Computed values

According to PBE0-D3(BJ)/SMD//B3LYP-D4, the breaking of the Ga-P bond in a cluster model of GaP, Ga(OH)2(H2O)-PH2, on reaction with HF in the aqueous phase (with 4 extra explicit water molecules and 1 M etchant, route where the new group first attaches to the metal) (remark: this method missed its lab check; the metal has fewer neighbors than in many solids, so may react far more easily than its film; the metal may hold too few waters; ωB97M-V's barriers on metals are below measured ones) has an overall free-energy barrier ΔG‡ (25 °C, largest climb from the reactants or any earlier minimum, even an off-pathway one) of 72.8 kJ/mol and a log10 of the reaction rate per bond in 1/s from the Eyring equation at 25 °C with 1 M etchant of 0.0.
According to HSE06, gold replacing magnesium in magnesium monoxide (MgO) (remark: spin-orbit coupling matters here, and is left out; less sure for a partly filled d or f shell; the host's gap may be too narrow) has a (2+/3+) defect level above the top of the valence band of 0.73 eV, a (2+/3+) defect level below the bottom of the conduction band of 5.81 eV, a (+/2+) defect level above the top of the valence band of 1.34 eV, a (+/2+) defect level below the bottom of the conduction band of 5.20 eV, a (0/+) defect level above the top of the valence band of 2.40 eV and a (0/+) defect level below the bottom of the conduction band of 4.13 eV.
At the HSE06 on r²SCAN geometries level, a Zn atom (bonded to 4 O at 1.92 to 2.02 Å) in InGaZnO4 in a low-density amorphous state at 4.75 g/cm³ (quenched structure 3, no defects) (remark: such values missed their lab check; a learned potential made the glass) shows a ⁶⁷Zn quadrupolar coupling constant C_Q of -21.4 MHz.
According to r²SCAN with HSE06 band edges, carbon replacing niobium in trigonal lithium metaniobate (remark: the host's gap is unsure; the carriers probably lie mostly on the host's atoms; this method missed its lab check) has a (-/3+) defect level above the top of the valence band of 1.55 eV and a (-/3+) defect level below the bottom of the conduction band of 3.48 eV.
According to transition-state theory on HSE06-D3(BJ)//r²SCAN+rVV10, the reaction O-H* + SiMe3(NC4H8) → O-SiMe2(NC4H8)* + CH4 (first ligand exchange) on amorphous SiO2 with a surface OH concentration of 4.1 per nm² (in-plane supercell area 1.45 nm²) (remark: r2SCAN+rVV10 missed its lab check on barriers; a barrierless path may exist; one patch of a glass that a learned potential made; the reference surface relaxed to a lower form) has a log10(k/s⁻¹) from the adsorbed state at 100 °C of -8.3, a log10(k/s⁻¹) from the adsorbed state at 200 °C of -3.9, a log10(k/s⁻¹) from the adsorbed state at 300 °C of -1.1 and a log10(k/s⁻¹) from the adsorbed state at 400 °C of 0.9.
At the HSE06 level, C on Al's site in α-Al2O3 (R-3c) (charge 0, spin 1/2, about C3 symmetry, nucleus: O with 3 Al at 1.76 to 1.86 Å, 2.63 Å from the atom with the most spin, mean of 3 alike) shows an isotropic ¹⁷O hyperfine constant A_iso of -5.38 MHz, a ¹⁷O anisotropic HFCC A_aniso (A∥ = A_iso + 2A_aniso) of -2.32 MHz, a nuclear quadrupole coupling constant of ¹⁷O of 3.38 MHz, an asymmetry parameter η of 0.52, an integrated spin magnetization in the atom's Voronoi volume of 0.014 electrons and a local s-channel spin population (PAW-sphere projection) of 0.001 electrons.
At the r2SCAN level, an O atom (bonded to 2 In and 1 Ga; 3.35 Å from the defect) at interstitial H (charge -1; as H on metal; nearest metals Ga at 1.6 Å, Zn at 2.0 Å, In at 2.7 Å, Zn at 3.0 Å and Zn at 3.3 Å) in amorphous mixed oxide of indium, gallium and zinc in the atomic proportions 4:2:3 (remark: not checked against measurements; a learned potential made the glass; usually not the lowest form at this charge; without the cell's charged background, about 0.2 eV higher per unit of positive charge; with the core hole its sign may differ) shows an O 1s binding energy shift without final-state effects, relative to the O average in the defect-free film of -0.26 eV and a defect-induced initial-state shift in the O 1s binding energy of the same atom of 0.03 eV.
At the ωB97M-V//ωB97X-D3(BJ) level, the reactant complex of the gas-phase ligand exchange SiH3N(CH3)2 + Al(CH3)3 → SiH2(CH3)(N(CH3)2) + AlH(CH3)2 (singlet) (remark: not checked against measurements) shows a relative enthalpy at 298 K (vs. separated reactants) of -95.3 kJ/mol.
At the RPBE//rev-vdW-DF2 level, the reaction SiH2Cl2* → SiHCl2* + H* on Si-terminated C54-TiSi2(111) precovered with 8.8 Br per nm² (1.36 nm² cell) (remark: not checked against measurements; the surface itself rearranges; the layer rearranges into a lower form than its reference; the layer rearranges into a higher form than its reference, and a lower one may exist; an adsorbed state may be short-lived; the layer has a lower arrangement that the search missed; the search may have missed a lower arrangement of the layer; may include a further rebuilding of the surface; the layer is metastable) shows a reaction energy with each species adsorbed separately of 1.03 eV.
At the r²SCAN-D4//ωB97X-D3(BJ) level, gas-phase CO⁺ formation via e⁻ + RuCl2(CO)3 → RuCl2(CO)2 + CO⁺ + 2e⁻ (remark: not checked against measurements) shows a thermochemical onset at 0 K of 15.31 eV.
At the optB88-vdW//r²SCAN+rVV10 level, an inhibitor layer of hexamethyldisilazane (bound by SiMe3(NHSiMe3) → Si2C6H18N* + ½ H2) on pristine Ru(0001) (in-plane cell area 1.57 nm²) (remark: r2SCAN+rVV10 missed its lab check on layers' densities and losses) shows a saturation density of molecules, until sites are exhausted or further molecules bind over 0.9 eV more weakly than the first of 2.5 molecules per nm².
At the RPBE//rev-vdW-DF2 level, the reaction SiH4* + I* → SiH3* + HI* on Si-terminated Mo3Si(110) (remark: not checked against measurements) shows a reaction energy with each species adsorbed separately of 1.12 eV.
According to rev-vdW-DF2, cyclo[C(CH2CH3)CH2CH2CHCH]* on Al/Ni-terminated NiAl(110) (remark: this method missed its lab check) has a formation energy relative to CH4(g) and H2(g) of 6.02 eV.
According to r²SCAN ΔSCF, an O atom (neighbours Zn at 1.89 Å (which has 4 O), Zn at 1.91 Å (5 O), In at 2.10 Å (6 O); 3.59 Å from the defect) at an O vacancy holding one H (charge -1; as H on metal; the missing O was bonded to 3 In and 1 Zn; nearest metals In at 1.7 Å, In at 2.1 Å, In at 2.5 Å, In at 2.7 Å and Zn at 3.7 Å) in amorphous mixed oxide of indium, gallium and zinc in the atomic proportions 3:1:2 (remark: not checked against measurements; a learned potential made the glass; it may ionize in a larger cell; metals trap two of the electrons, and in HSE06 such forms are almost never as stable as charge +1; without the cell's charged background, about 0.2 eV higher per unit of positive charge) has an O 1s XPS binding energy shift vs. the mean over O atoms in the defect-free film of -0.81 eV.
At the RPBE on r²SCAN geometries level, germanium diffusion via vacancies in moly disilicide (MoSi2) (I4/mmm) (occupying the Si lattice site, associated with a missing Si atom) (remark: not checked against measurements; may not be converged with the cell's size) shows an impurity–vacancy binding energy (positive if attractive) of 0.20 eV.
According to r²SCAN ΔSCF on r²SCAN+rVV10 geometries, an O atom (in CH3O; bonded to C, and to Hf of the surface; accepting an H bond from O) of reacted MeOH (split into CH3O (on Hf) and H (on O)) on pristine monoclinic HfO2(001) (surface coverage 0.95 nm⁻²) (remark: not checked against measurements; the surface is metastable, as it has a lower form; other products may be lower) has an O 1s core-level shift (CLS) with respect to O bonded to H and C in gas-phase MeOH of -2.13 eV, an initial-state part of the O 1s shift (relative to O bonded to H and C in gaseous MeOH) of 0.67 eV and a final-state (screening) part of the O 1s shift (relative to O bonded to H and C in gaseous MeOH) of -2.80 eV.
According to r²SCAN+rVV10, the polar Pca2₁ phase of ZrO2 with 3.12 cat.% Ba and compensating vacancies on 1.56% of O sites (no applied stress, Zr31BaO63 quasirandom supercell (one configuration), homogeneous reversal via polar-spacer layer interchange) (remark: not checked against measurements) has a barrier height for polarization switching of 51.9 meV per formula unit, a ΔE between final and initial polarization states, E_final − E_initial, with dopants kept on their original sites of 28.7 meV per formula unit and a P_s along c (ΔP/2) of 48.2 μC cm⁻².
At the r²SCAN+rVV10 level, the reaction HfCp2Me2 → Hf(C5H5)2Me* + Me* (HfCp2Me2 = bis(cyclopentadienyl)dimethylhafnium) at a full inhibitor layer of ethanol (bound by EtOH → C2H5O* + ½ H2; 6.7 per nm²) on pristine W(110) (in-plane cell area 1.48 nm²) (remark: not checked against measurements; a product has no bond to the surface, and might desorb; the inhibitors move aside, over an unknown barrier) shows a ΔE_r for forming the adsorbed products from the non-interacting reactants of 0.89 eV.
At the r2SCAN level, H interstitial in amorphous In-Ga-O (In:Ga = 3:1) (q = +1, H attached to an O that binds In at 2.18 Å, 2.20 Å and 2.24 Å, with the second-nearest O 1.49 Å from H) (remark: a learned potential made the glass; this method's wavenumbers just missed their lab check) shows a harmonic O–H stretch wavenumber of 2579 cm-1, a bond length d(O-H) of 1.022 Å and a net Bader charge of H of 0.62 e.
According to rev-vdW-DF2, the reaction Mo((CH3)3CN)2(N(CH3)2)2* → Mo((CH3)3CN)2(CH3NCH2)(N(CH3)2)* + H* on Mo(110) precovered with 24.0 B per nm² (slab cell with a surface area of 1.75 nm²) (remark: this method puts whole depositions too far uphill; the search may have missed a lower arrangement of the layer) has a reaction energy with each species adsorbed separately of -0.40 eV.
According to rev-vdW-DF2, SiH3SiH* dissociation into SiH3* and SiH* on the Ni/Si-terminated NiSi(111) surface (remark: this method missed its lab check; the surface itself rearranges) has a reaction barrier measured from the adsorbed reactant of 0.27 eV.
According to HSE06-D3(BJ)//r²SCAN+rVV10 with a ωB97M-V cluster correction, the reaction PH3(g) → PH2* + H* (dissociative adsorption) at the two atoms of the upper terrace's last dimer (bare Si and bare Si) on otherwise H-covered Si(001)-2×1 with rebonded SB steps (4.73 nm² cell) (remark: not checked against measurements) has an adsorption energy before reaction, E(adsorbed) − E(separated) of -0.94 eV and an overall reaction energy, from the separated reactants to the product of -2.44 eV.
At the harmonic transition-state theory on r²SCAN+rVV10//rev-vdW-DF2 level, WOCl(ads) → WCl(ads) + O(ads) on Si-terminated tetragonal WSi2(112) (remark: the same calculation in rev-vdW-DF2 missed its lab check on barriers; a much lower path may exist) shows a log₁₀ of the forward rate constant k_f (s⁻¹) at 200 °C of -2.3, a log₁₀ of the forward rate constant k_f (s⁻¹) at 300 °C of 0.4 and a log₁₀ of the forward rate constant k_f (s⁻¹) at 400 °C of 2.3.
According to rev-vdW-DF2, CHNH* dissociation into CH* and NH* on the N/Ti-terminated TiN(100) surface has a C-N separation at the saddle point for the dissociating bond of 2.23 Å, a magnitude of the TS imaginary frequency with the slab atoms held fixed of 195 cm-1, a Bader charge on the adsorbate in the transition state (net) of -0.64 e and a ZPE correction to E_a,fwd of -0.07 eV.
According to r²SCAN+rVV10, one Ca atom on a substrate-free GaSe single layer with an isolated Se vacancy in the uppermost Se plane (binding site reached from above, in-plane periodic sheet, 63 atoms per cell excluding the adatom) has a highest occupied eigenvalue aligned to the electrostatic vacuum potential on the atom's side of -4.57 eV and a LUMO energy relative to the vacuum level on the atom's side of -3.12 eV.
According to r²SCAN-D4//PBE0-D3(BJ), the gas-phase reaction BH2(OH) → BH + H2O (remark: not checked against measurements; the saddle lies below the separated products; the program warned about an electronic state) has a ΔH‡ (298 K), one step of 467.0 kJ/mol.
At the rev-vdW-DF2//r²SCAN+rVV10 level, the reaction O(surface) + H2S(g) → S(surface) + H2O(g) on rearranged form of bare β-Ga2O3(010), after replacing 7.3 O per nm² by S (1.37 nm² cell) (remark: not checked against measurements; a rebuilt layer, which a real surface needn't reach) shows an average reaction energy from zero to this coverage of -0.79 eV and a mean energy of reaction for raising the coverage from 5.1 per nm² to this value of -0.40 eV.
At the r2SCAN level, Si at the Σ9 (221)[1-10] symmetric tilt grain boundary in fcc Rh (substitutional (Rh replaced), solute loading 2.31 atoms per nm²) shows a minimum Si-Rh distance of 2.34 Å, a Si solute Bader net charge of 0.93 e and a solute-induced expansion normal to the boundary (relative to the clean boundary) of -0.10 Å.
According to rev-vdW-DF2, near-surface O out-diffusion in Pt(111) (from the preferred subsurface site in the top 2.15 Å to the preferred adsorption site, at 2.1 O atoms per nm²) has an overall activation barrier E_a (not ZPE-corrected) of 0.75 eV, a barrier zero-point correction ΔZPE of -0.03 eV and a rate prefactor ν at 300 °C of 8.9e+12 s⁻¹.
According to HSE06, Co on C's site in 4H-SiC (P63mc) (on the 2a site with 4 Si neighbours at a mean 1.89 Å) (remark: this method missed its lab check) has a highest stable defect charge state of 2 e and a minimum stable charge q_min of -1 e.
At the r²SCAN with HSE06 band edges level, carbon replacing oxygen in rutile germanium(IV) oxide (P42/mnm) (at the chemical-potential limit giving the lowest formation energy, Δμ(C) = 0 eV, Δμ(O) = -2.73 eV (elemental references)) (remark: not checked against measurements) shows a formation energy (charge 0, Fermi level at VBM) of 4.81 eV, a formation energy (charge -1, Fermi level at VBM) of 6.97 eV and a formation energy (E_F = E_g/2) of 4.81 eV.
At the LAK on r²SCAN geometries level, an In atom (bonded to 6 O; 2.69 Å from the defect) at interstitial H (charge -1; as a hydroxyl; nearest metals Zn at 2.3 Å, Ga at 2.5 Å, In at 2.7 Å, In at 2.7 Å and In at 2.7 Å) in amorphous mixed oxide of indium, gallium and zinc in the atomic proportions 3:2:1 (remark: such values missed their lab check, which had only other elements; a learned potential made the glass; it may ionize in a larger cell; metals trap two of the electrons, and in HSE06 such forms are almost never as stable as charge +1; includes a lasting rearrangement of the glass) shows a ¹¹⁵In quadrupolar coupling constant C_Q of 161 MHz.